DFT results

Within r²SCAN+rVV10, the (107) facet of Ba3Sr4O7 (space group Immm) (atoms: as cut) is found to have an ionisation potential from a semi-local functional of 3.87 eV and a CBM depth below vacuum (semi-local functional) of 1.06 eV. Within r²SCAN, at 300 K with vibrations, SmMg2Si2 (space group P4/mmm) is found to have a V(300 K) from r2SCAN with phonon contributions of 20.88 Å3/atom.